First-principles data

Y2CuAl3 [Cm, No. 8] | DFT-HSE06 | lowest optical phonon at the zone centre (negative if imaginary): 81.71 cm⁻¹
TaNbV4 [F-43m, No. 216] | vdW-DF3-opt2 (remark: doubtful: the average over energy may be far from the value at the Fermi level itself, and can even change the other way) | density of states within about 0.2 eV of the Fermi level: 1.498 states/eV per atom
NiPd5Ag2 [P2/m, No. 10] | DFT-r2SCAN | lowest optical phonon at the zone centre (negative if imaginary): 58.51 cm⁻¹
Ba2ZrTiO6 [Fm-3m], +0.75% uniaxial strain along [111] | DFT-PBEsol | static dielectric constant: 128
Ti2VPd [P4_2/mmc, No. 131] | DFT-r2SCAN | formation energy: -0.3 eV per atom
MgYIn2O [P4/mmm, No. 123] | DFT-PBEsol (remark: doubtful: the cell and its end members may not have kept one structure) | energy of mixing from MgY3O and MgIn3O in the Pm-3m structure: -269.1 meV/atom
Pb3CdSn2Te6 [Amm2, No. 38] | rSCAN (remark: doubtful: it includes the strain energy of another functional's geometry) | formation energy: -0.4 eV per atom
NaAlH4 [Cmcm, No. 63] | DFT-r2SCAN | density: 1.141 g/cm³ | mean distance to the nearest neighbour: 1.725 Å | lattice constant a: 7.023 Å | lattice constant b: 6.401 Å | lattice constant c: 6.992 Å | mean distance from Al to its 4 nearest neighbours: 1.621 Å [lab value: NaAlH4 (tetragonal, I41/a): density 1.28 g/cm³]
GeS2 [I-42d, No. 122], 2 GPa | evGW@r²SCAN | theoretical smallest direct gap: 4.389 eV
GdAgGa2Al [I-4m2, No. 119] | PBEsol+U | volume: 19 Å³ per atom
MgZnGeO4 [Imma, No. 74] | DFT-PBEsol | bulk modulus: 177 GPa
BaSrBi10 [C2/m, No. 12], sheared by +2.25% between the [010] and [100] axes | DFT-PBEsol (remark: without LO-TO splitting) | highest zone-center phonon frequency: 120 cm⁻¹
YAl2Ga2 [I4/mmm] | N12 | volume: 19 Å³ per atom
HfTi3Ta4Ge4 [I4mm, No. 107] | PET-OMAD-S (machine-learned potential) | volume: 17 Å³ per atom
SrRu2SiGe [I4mm, No. 107] | DFT-HSE06 | density of states within about 0.4 eV of the Fermi level: 0.215 states/eV per atom | highest zone-centre vibration of the computed cell: 410.5 cm⁻¹ | energy of mixing from SrRu2Ge2 and SrRu2Si2 in the I4/mmm structure: -3.079 meV/atom
Ba2SrRuO6 [I4/m, No. 87] | DFT-HSE06 (remark: not the ground state) | largest spin moment on one atom: 1.178 μB